Calculated properties

DFT (PBE) gives SiC (P3m1) a density of states within about 0.2 eV of the Fermi level of 0.167 states/eV per atom. revPBE predicts that a sheet of InAsS4 (+2% biaxial strain in its plane) (remark: doubtful: the average over energy may be far from the value at the Fermi level itself, and can even change the other way) has a density of states within about 0.2 eV of the Fermi level of 0.424 states/eV per atom. PBEsol+SOC gives TaSnPtS6 (P3m1) a density of states within about 0.2 eV of the Fermi level of 0.238 states/eV per atom. DFT (r2SCAN) predicts that PbSiCSn (P3m1) (cell parameters taken from GeSiCSn) has a density of states within about 0.2 eV of the Fermi level of 0.269 states/eV per atom. DFT (PBEsol) gives CoNiCu (Imm2) a density of states within about 0.2 eV of the Fermi level of 1.186 states/eV per atom, a mean Fermi velocity of 2.307 10⁵ m/s, a spin polarisation near the Fermi level of -74.02 % and a largest spin moment on one atom of 1.645 μB. DFT (LDA) gives GeZrCSn (P3m1) a density of states within about 0.2 eV of the Fermi level of 0.533 states/eV per atom and a mean Fermi velocity of 3.563 10⁵ m/s. DFT (LDA) predicts that SiTeI2 (C2/m) (remark: doubtful) has a density of states within about 0.2 eV of the Fermi level of 0.283 states/eV per atom. r²SCAN+rVV10 gives NbS2 (P-3m1) a density of states within about 0.2 eV of the Fermi level of 0.595 states/eV per atom and a mean Fermi velocity of 4.527 10⁵ m/s. AM05 predicts that Cd2AgAl (F-43m) has a density of states within about 0.2 eV of the Fermi level of 0.399 states/eV per atom. PBE+D3(BJ) predicts that InB3N3Sb (Pmm2) (at p = 2 GPa) (remark: doubtful) has a density of states within about 0.2 eV of the Fermi level of 0.215 states/eV per atom. WC gives CuIn (Pm-3m) a density of states within about 0.2 eV of the Fermi level of 0.411 states/eV per atom and a mean Fermi velocity of 10.90 10⁵ m/s. DFT (PBE) predicts that CoCuAl2 (P4/mmm) has a density of states within about 0.2 eV of the Fermi level of 0.483 states/eV per atom. DFT (PBE) predicts that NbWS4 (P-6m2) has a density of states within about 0.2 eV of the Fermi level of 0.431 states/eV per atom. DFT (r2SCAN) predicts that Zn3Se2Te (P-3m1) has a density of states within about 0.2 eV of the Fermi level of 0.198 states/eV per atom. DFT (PBEsol) predicts that ZrRuNiSi2 (I-4m2) has a density of states within about 0.2 eV of the Fermi level of 0.497 states/eV per atom. DFT (PBE) gives Cu2MnSnTe4 (I-42m) a density of states within about 0.2 eV of the Fermi level of 0.286 states/eV per atom, a spin polarisation near the Fermi level of 2.15 % and a largest spin moment on one atom of 4.424 μB. DFT (r2SCAN) predicts that AlB2-type ScB2 (P6/mmm) (-0.5% [1-100] uniaxial strain) has a density of states within about 0.2 eV of the Fermi level of 0.281 states/eV per atom, a mean Fermi velocity of 6.323 10⁵ m/s, an energy relative to the unstrained cell of 0.432 meV/atom and a uniaxial stress, positive in tension of -2.547 GPa. SCAN gives Ni2AsSb (P-6m2) (at p = 2 GPa) a density of states within about 0.2 eV of the Fermi level of 0.426 states/eV per atom and a mean Fermi velocity of 6.681 10⁵ m/s. DFT (PBEsol) predicts that InGaNAs (R3m) (shear strain of +4.5% between the [0001] and [1-100] directions) (remark: doubtful: the k-mesh, or the interpolation on it, may be too coarse) has a density of states within about 0.2 eV of the Fermi level of 0.111 states/eV per atom. DFT (PBEsol) gives KRbCo2O3 (R-3m) (remark: not the ground state) a density of states within about 0.2 eV of the Fermi level of 0.493 states/eV per atom, a spin polarisation near the Fermi level of -22.48 % and a largest spin moment on one atom of 1.128 μB. DFT (PBEsol) predicts that CaLu2ZrCu4 (R-3m) (-1.5% [0001] uniaxial strain) has a density of states within about 0.2 eV of the Fermi level of 0.775 states/eV per atom. PBEsol+SOC predicts that WSiC2 (P3m1) (under biaxial strain of +0.75% in the (0001) plane) has a density of states within about 0.2 eV of the Fermi level of 0.254 states/eV per atom and a mean Fermi velocity of 4.606 10⁵ m/s. optB88-vdW gives Li2ScTaS4 (P2/m) (+1.5% [010] uniaxial strain) a density of states within about 0.2 eV of the Fermi level of 0.361 states/eV per atom. DFT (PBEsol) gives Li6CoSn2 (P-62m) (cell parameters taken from Li6CoBi2) (remark: doubtful) a density of states within about 0.2 eV of the Fermi level of 0.827 states/eV per atom.